[PBEsol] xenotime YPO4 (I41/amd): orientationally averaged electronic relative permittivity ε_r,∞ = 3.349, n_∞ (orientational average) = 1.830, signed birefringence (n_ε − n_ω) = 0.111; vs experiment: refractive index 1.72, size of the birefringence 0.095 (xenotime, at 589 nm)
[PBE] WSO6 (R-3): orientationally averaged electronic relative permittivity ε_r,∞ = 6.961, n_∞ (orientational average) = 2.638
[PBE+D3(BJ)] zirconium(IV) molybdate (P-3m1): orientationally averaged electronic relative permittivity ε_r,∞ = 4.017, n_∞ (orientational average) = 2.004, signed birefringence (n_ε − n_ω) = -0.182
[PBE] KRbSn2O3 (R-3m) (remark: doubtful): orientationally averaged electronic relative permittivity ε_r,∞ = 4.783, n_∞ (orientational average) = 2.187
[PBEsol] KMgSb (P4/nmm): orientationally averaged electronic relative permittivity ε_r,∞ = 7.756, n_∞ (orientational average) = 2.785
[PBEsol] TiGeO4 (Pnc2): orientationally averaged electronic relative permittivity ε_r,∞ = 5.956
[PBEsol] rock-salt RbCl (Fm-3m): orientationally averaged electronic relative permittivity ε_r,∞ = 2.394, n_∞ (orientational average) = 1.547, signed birefringence (n_ε − n_ω) = 0.000; vs experiment: electronic permittivity 2.19 (rock-salt, square of optical refractive index), refractive index 1.49 (rocksalt, single crystal)
[PBEsol] In3Al2GaN6 (Cm) (remark: doubtful): orientationally averaged electronic relative permittivity ε_r,∞ = 6.999
[PBE] Sc4AlInN6 (C2/m) (remark: doubtful): orientationally averaged electronic relative permittivity ε_r,∞ = 9.233, n_∞ (orientational average) = 3.039
[r²SCAN] AlInN2 (Cm): orientationally averaged electronic relative permittivity ε_r,∞ = 5.635, n_∞ (orientational average) = 2.374
[PBEsol] KNaAl2Te4 (I422): orientationally averaged electronic relative permittivity ε_r,∞ = 7.269, n_∞ (orientational average) = 2.696
[PBEsol] BaSrF4 (P4/mmm): orientationally averaged electronic relative permittivity ε_r,∞ = 2.357, n_∞ (orientational average) = 1.535, signed birefringence (n_ε − n_ω) = 0.002
[r²SCAN] hafnium germanate (Cmmm): orientationally averaged electronic relative permittivity ε_r,∞ = 4.320, n_∞ (orientational average) = 2.078
[PBEsol] GeSiN2O (Cm): orientationally averaged electronic relative permittivity ε_r,∞ = 3.738, n_∞ (orientational average) = 1.933
[PBE] Rb2K2OBr2 (Imm2) (remark: doubtful): orientationally averaged electronic relative permittivity ε_r,∞ = 2.750, n_∞ (orientational average) = 1.658
[PBE] Al2GaP3 (Cmc21): orientationally averaged electronic relative permittivity ε_r,∞ = 8.870, n_∞ (orientational average) = 2.978